RPBE//r2SCAN+rVV10 run on Pt(111) with 8.4 F/nm² on the terrace, etch step *PtF5 + *F → PtF6(g) (the Pt is an adatom, and takes F from the terrace), 1.07 nm² cell (remark: not checked against measurements; the open-shell product is less sure) finished: desorption energy of the gaseous product (from its lowest adsorbed form found) = 1.05 eV
r2SCAN-D4/SMD//B3LYP-D4 run on aqueous reaction Si(OH)3-NH2 + NH2O⁻ (Si–N scission, SiN_x cluster model), 3 further explicit waters, etchant at 1 mol/L, associative path (remark: this method missed its lab check) finished: Gibbs energy of the reactant complex relative to the separated reactants (25 °C) = -24.3 kJ/mol, Gibbs energy of the first transition state relative to the separated reactants (Si-O forms, 25 °C) = 13.7 kJ/mol, Gibbs energy of the first intermediate relative to the separated reactants (adduct, 25 °C) = 7.7 kJ/mol, Gibbs energy of the second transition state relative to the separated reactants (H transfer, 25 °C) = 14.9 kJ/mol, Gibbs energy of the second intermediate relative to the separated reactants (adduct, 25 °C) = -3.6 kJ/mol, Gibbs energy of the third transition state relative to the separated reactants (H transfer, 25 °C) = -4.5 kJ/mol
r2SCAN+rVV10 on rev-vdW-DF2 geometries run on bare Cu(111), ordered monolayer of the thiol C2H6S (R-SH → RS* + ½ H2, R = ethyl), 3.64 molecules per nm², 1 per cell (remark: this kind of calculation missed its lab check; without the metal adatoms that real thiolates bind; such changes were mostly too negative) finished: change in work function on coating = -1.15 eV
DFT-HSE06 run on 2H-WS2 (P63/mmc), In on W's site finished: distance from the In atom to its nearest neighbour, S (charge 0) = 2.54 Å, displacement of the In atom from the lattice site (charge 0) = 0.05 Å, distance from the In atom to its nearest neighbour, S (charge -1) = 2.53 Å, displacement of the In atom from the lattice site (charge -1) = 0.05 Å, distance from the In atom to its nearest neighbour, S (charge -2) = 2.52 Å, displacement of the In atom from the lattice site (charge -2) = 0.05 Å
HSE06 on r2SCAN+rVV10 geometries run on polar orthorhombic (Pca21) Hf0.5Zr0.5O2 with Ba on 6.25% of the cation sites and compensating vacancies on 3.12% of the O sites, (111) film at -2% biaxial strain, one quasi-random Hf15Zr15Ba2O62 cell (remark: not checked against measurements) finished: calculated band gap (counting any defect levels) = 5.36 eV
ωB97M-V//ωB97X-D3(BJ) run on gas-phase dissociation CHF2OCH3⁺ → CHF2 + OCH3⁺ (rearranged), parent molecule: difluoromethyl methyl ether (remark: not checked against measurements) finished: dissociation energy at 0 K = 0.50 eV
binary-encounter-Bethe (BEB) theory on Hartree-Fock orbitals with an ωB97M-V threshold run on gaseous Y(SH)3, name: tris(sulfanyl)yttrium (remark: not checked against measurements; Hartree-Fock's electronic state may differ from DFT's) finished: total electron-impact ionization cross section at 70 eV = 16.1 Å², total electron-impact ionization cross section at 100 eV = 15.1 Å², total electron-impact ionization cross section at 200 eV = 11.3 Å², total electron-impact ionization cross section at 500 eV = 6.34 Å², total electron-impact ionization cross section at 1000 eV = 3.77 Å²
optB88-vdW//rev-vdW-DF2 run on MoO2(acac)2 adsorbed on Mo(110) precovered with 24.0 B per nm², 1.75 nm² cell, acac: acetylacetonate (remark: the same calculation in rev-vdW-DF2 missed its lab check on clean surfaces; a ligand has nearly left the adsorbed molecule; an adsorbed state may be short-lived; the search may have missed a lower arrangement of the layer; it binds differently on the clean surface) finished: change in adsorption energy from the clean surface (positive if weaker) = 2.80 eV
harmonic transition-state theory on rev-vdW-DF2 run on the reaction Al(N(CH3)2)Cl* → Al(N(CH3)2)* + Cl* on Al-terminated γ-TiAl(110) (remark: this method missed its lab check on barriers) finished: log10 of the forward rate constant in s⁻¹ (200 °C) = 4.1, log10 of the forward rate constant in s⁻¹ (300 °C) = 5.6, log10 of the forward rate constant in s⁻¹ (400 °C) = 6.6, log10 of the backward rate constant in s⁻¹ (300 °C, per site at unit coverages) = 12.6
ωB97X-D3(BJ) run on gaseous MoCl2(NH2)⁻, quintet, anion of: amidodichloromolybdenum finished: Mo-Cl distance (center to ligand) = 2.426 Å, Mo-N distance = 2.015 Å, Cl-Mo-Cl angle = 159 degrees, smallest Cl-Mo-N angle = 100 degrees, largest Cl-Mo-N angle = 101 degrees
r2SCAN+rVV10 run on Pca2₁ HfO2, clamped to the polar phase's (111) plane at -3% biaxial strain, in its own lowest orientation (remark: not checked against measurements) finished: energy relative to the polar Pca21 film = -0.9 meV per formula unit
RPBE on rescaled r2SCAN geometries run on Ag (Fm-3m) (remark: not checked against measurements) finished: bulk ballistic conductance per area at 300 K (along [1-10]) = 0.867 ×10¹⁵ S/m²